Simulation summary

| crystal | space group | system | expt. | method | remark | result |
|---|---|---|---|---|---|---|
| CaYCu4 | F-43m | - | - | PBEsol | - | density 6.420 g/cm³; average nearest-neighbor distance ⟨dNN⟩ 2.741 Å; a-axis length 7.346 Å; mean distance between the calcium site and the 16 closest atoms 3.079 Å |
| BaPtSn | P213 | - | - | r2SCAN | - | density 8.204 g/cm³; average nearest-neighbor distance ⟨dNN⟩ 2.828 Å; a-axis length 7.148 Å; mean distance between the barium site and the 4 closest atoms 3.462 Å |
| Be3ZnS2Te2 | P3m1 | - | - | PBEsol | - | density 4.401 g/cm³; average nearest-neighbor distance ⟨dNN⟩ 2.256 Å; a-axis length 3.777 Å; c-axis length 12.57 Å; mean distance between the beryllium site and the 4 closest atoms 2.301 Å |
| Y5ScIn2O2 | Amm2 | - | - | PBEsol | - | density 5.903 g/cm³; average nearest-neighbor distance ⟨dNN⟩ 2.523 Å; a-axis length 9.442 Å; b-axis length 3.591 Å; c-axis length 12.46 Å; mean distance between the indium site and the 8 closest atoms 3.125 Å |
| RhIn3 | Pnma | 4 GPa | - | r2SCAN | - | density 9.287 g/cm³; average nearest-neighbor distance ⟨dNN⟩ 2.709 Å; shortest interatomic distance involving Rh 2.700 Å |
| Sn3Ge7C6 | R3m | - | - | r2SCAN | - | density 6.010 g/cm³; average nearest-neighbor distance ⟨dNN⟩ 2.086 Å; a-axis length 3.359 Å; c-axis length 79.44 Å; mean distance between the carbon site and the 4 closest atoms 1.993 Å |
| Zr2SiGeO8 | I-4m2 | - | - | r2SCAN | - | density 4.994 g/cm³; average nearest-neighbor distance ⟨dNN⟩ 1.760 Å; a-axis length 6.675 Å; c-axis length 6.137 Å; mean distance between the zirconium site and the 8 closest atoms 2.214 Å |
| TaVTi2Se8 | P-1 | - | - | r2SCAN+rVV10 | - | density 6.045 g/cm³; average nearest-neighbor distance ⟨dNN⟩ 2.546 Å; a-axis length 7.041 Å; b-axis length 7.046 Å; c-axis length 7.061 Å; mean distance between the titanium site and the 6 closest atoms 2.551 Å |
| FeCo3Pd | P21/m | - | - | r2SCAN | - | density 9.396 g/cm³; average nearest-neighbor distance ⟨dNN⟩ 2.465 Å; a-axis length 5.740 Å; b-axis length 3.617 Å; c-axis length 5.773 Å; β (conventional cell) 90.45 deg |
| In7As3Bi4 | R3m | - | - | r2SCAN | - | density 6.499 g/cm³; average nearest-neighbor distance ⟨dNN⟩ 2.766 Å; a-axis length 4.579 Å; c-axis length 78.71 Å; mean distance between the indium site and the 4 closest atoms 2.810 Å |
| Ba3Ta2O3S4 | P63 | - | - | r2SCAN | - | density 5.636 g/cm³; average nearest-neighbor distance ⟨dNN⟩ 2.322 Å; a-axis length 10.58 Å; c-axis length 5.779 Å; first-shell ⟨d⟩ at the Ta site 2.321 Å |
| NbW3Se6Te2 | P-6m2 | - | - | r2SCAN+D3(BJ) | - | density 8.671 g/cm³; average nearest-neighbor distance ⟨dNN⟩ 2.601 Å; a-axis length 3.354 Å; c-axis length 27.00 Å; mean distance between the niobium site and the 6 closest atoms 2.778 Å |
| MnTiVTe4 | Cm | - | - | PBEsol | not the ground state | density 7.101 g/cm³; average nearest-neighbor distance ⟨dNN⟩ 2.671 Å; a-axis length 13.90 Å; b-axis length 3.738 Å; c-axis length 6.770 Å; β (conventional cell) 118.0 deg |
| Co4IrNiAl2 | Cmmm | - | - | PBEsol | - | density 9.866 g/cm³; average nearest-neighbor distance ⟨dNN⟩ 2.501 Å; a-axis length 5.076 Å; b-axis length 7.092 Å; c-axis length 5.054 Å; mean distance between the iridium site and the 12 closest atoms 2.531 Å |
| In4SSeTe4 | Cm | - | - | r2SCAN+D3(BJ) | - | density 6.126 g/cm³; average nearest-neighbor distance ⟨dNN⟩ 2.748 Å; a-axis length 19.78 Å; b-axis length 4.094 Å; c-axis length 7.277 Å; β (conventional cell) 96.10 deg |
| Sb | C2/m | - | Sb (hex, R-3m): density 6.697 g/cm³ | r2SCAN+D3(BJ) | - | density 6.583 g/cm³; average nearest-neighbor distance ⟨dNN⟩ 2.906 Å; a-axis length 7.497 Å; b-axis length 4.308 Å; c-axis length 4.552 Å; β (conventional cell) 123.3 deg |